Simulation summary

Task: estimate the HSE06 result for Al₄Pd₅Y (P4/mmm, #123) (on the lattice of ScPd5Al4) (remark: doubtful).
Answer: DOS within ~0.2 eV of EF 0.300 states/eV per atom

Q: What does LDA give for GaGdHg (P6₃/mmc, #194) (+2% uniaxial strain along [1-100])?
A: The DOS within ~0.2 eV of EF is 0.779 states/eV per atom, the spin polarisation near the Fermi level is -29.20 % and the largest single-site spin moment (m_max) is 6.979 μ_B.

Task: estimate the HSE06 result for InTa₇ (Cmmm, #65) (at 6 GPa).
Answer: DOS within ~0.2 eV of EF 0.569 states/eV per atom

Q: What does HSE03 give for NiTiV₃Zr (R3m, #160) (on the lattice of ZrTiV3Ir)?
A: The DOS within ~0.2 eV of EF is 0.800 states/eV per atom.

Q: What does GGA-PBEsol give for CGe₃Pb₂ (P3m1, #156) (on the lattice of Sn2Ge3C)?
A: The DOS within ~0.2 eV of EF is 0.177 states/eV per atom.

Task: estimate the GGA-PBEsol result for CoS₄Ti₂ (C2/m, #12) (at 2 GPa).
Answer: DOS within ~0.2 eV of EF 0.562 states/eV per atom

Task: estimate the SOGGA11 result for Nb3SnGe5 (C2) (on the lattice of V3SnGe5).
Answer: DOS within ~0.2 eV of EF 0.392 states/eV per atom

Task: estimate the OFR2 result for SeSiTa₂Te (P3m1, #156) (+2% uniaxial strain along [1-100], other dimensions held).
Answer: DOS within ~0.2 eV of EF 0.286 states/eV per atom

Task: estimate the LDA result for Cu3Au-type Ni₃Pt (+2% biaxial strain in the (111) plane).
Answer: DOS within ~0.2 eV of EF 1.684 states/eV per atom, ⟨vF⟩ 2.461 10⁵ m/s, spin polarisation near the Fermi level -59.15 %, largest single-site spin moment (m_max) 0.658 μ_B, strain energy per atom 12.69 meV per atom and direction-averaged in-plane stress σip (positive for tension) 9.174 GPa

Task: estimate the BLYP result for TiRhCu2 (I4/mmm) (+1.5% uniaxial strain along [100]).
Answer: DOS within ~0.2 eV of EF 0.485 states/eV per atom, ⟨vF⟩ 3.472 10⁵ m/s, strain energy per atom 0.898 meV per atom and σ (uniaxial, tension positive) 1.444 GPa

Q: What does GGA-PBEsol give for Al₃Co₃Cu (R3m, #160) (+3% uniaxial strain along [0001]) (remark: doubtful)?
A: The DOS within ~0.2 eV of EF is 0.712 states/eV per atom, the spin polarisation near the Fermi level is -33.57 %, the largest single-site spin moment (m_max) is 1.717 μ_B, the strain energy per atom is 8.412 meV per atom and the σ (uniaxial, tension positive) is 7.019 GPa.

As measured, unstrained LaB6 (Pm-3m) has a Young's modulus of 402 GPa, a C11 of 453.3 GPa (single crystal, 300 K, sound velocity), a C12 of 18 GPa (single crystal, 200 K, ultrasonic) and a C44 of 90.1 GPa (single crystal, 300 K, sound velocity).
Task: estimate the r²SCAN result for LaB6 (Pm-3m) (on the lattice of CaB6).
Answer: DOS within ~0.2 eV of EF 0.121 states/eV per atom, G_VRH 142.5 GPa, isotropic Young's modulus in the Voigt–Reuss–Hill (VRH) scheme 341.2 GPa, elastic stiffness constant C11 508.9 GPa, elastic stiffness constant C12 27.47 GPa and elastic stiffness constant C44 98.88 GPa

Q: What does GGA-PBEsol give for Cu₃Ir (C2/m, #12) (-1% biaxial strain in the (001) plane)?
A: The DOS within ~0.2 eV of EF is 0.683 states/eV per atom, the ⟨vF⟩ is 3.785 10⁵ m/s, the strain energy per atom is 1.924 meV per atom and the direction-averaged in-plane stress σip (positive for tension) is -2.372 GPa.

Q: What does N12 give for TaNb3Co2Si4 (C2)?
A: The DOS within ~0.2 eV of EF is 0.641 states/eV per atom.

Q: What does OFR2 give for C₂Si₂TaTi₃ (Pmm2, #25) (at 6 GPa) (remark: doubtful: the average over energy may be far from the value at the Fermi level itself, and can even change the other way)?
A: The DOS within ~0.2 eV of EF is 0.511 states/eV per atom.

Task: estimate the GGA-PBEsol result for Ag₂SSnTe₂ (P3m1, #156).
Answer: DOS within ~0.2 eV of EF 0.626 states/eV per atom

Q: What does HSE06 give for indium bismuthide (InBi) (P6̄m2, #187) (+2% uniaxial strain along [0001], other dimensions held) (remark: doubtful: it relaxed to a cell whose proportions differ from the given one's by over 8%)?
A: The DOS within ~0.2 eV of EF is 0.449 states/eV per atom, the ⟨vF⟩ is 11.93 10⁵ m/s, the strain energy per atom is 3.800 meV per atom and the σ (uniaxial, tension positive) is 1.696 GPa.

Task: estimate the r²SCAN result for BiFNiPb (P4/nmm, #129).
Answer: DOS within ~0.2 eV of EF 0.601 states/eV per atom

Q: What does r²SCAN give for NiP₂U (P4/nmm, #129)?
A: The DOS within ~0.2 eV of EF is 0.803 states/eV per atom, the spin polarisation near the Fermi level is 72.65 % and the largest single-site spin moment (m_max) is 2.111 μ_B.

Q: What does r2SCAN+rVV10 give for RuPt5 (C2/m) (at 16 GPa)?
A: The DOS within ~0.2 eV of EF is 1.294 states/eV per atom.

Task: estimate the r2SCAN+rVV10 result for 3R-niobium disulfide (R3m, #160) (+3% uniaxial strain along [11-20]) (remark: doubtful: the average over energy may be far from the value at the Fermi level itself, and can even change the other way).
Answer: DOS within ~0.2 eV of EF 0.910 states/eV per atom

Task: estimate the LDA result for scandium monotelluride (ScTe) (P6₃/mmc, #194) (+2% biaxial strain in the (0001) plane, other dimensions held).
Answer: DOS within ~0.2 eV of EF 0.562 states/eV per atom, strain energy per atom 9.152 meV per atom and direction-averaged in-plane stress σip (positive for tension) 2.956 GPa

Task: estimate the HSE06 result for Co₅Ir (P6̄2m, #189).
Answer: DOS within ~0.2 eV of EF 0.346 states/eV per atom, spin polarisation near the Fermi level -36.90 % and largest single-site spin moment (m_max) 2.107 μ_B

Task: estimate the MGGAC result for Al₂B₂Mn (P4/mbm, #127).
Answer: DOS within ~0.2 eV of EF 0.333 states/eV per atom, spin polarisation near the Fermi level -50.11 % and largest single-site spin moment (m_max) 2.506 μ_B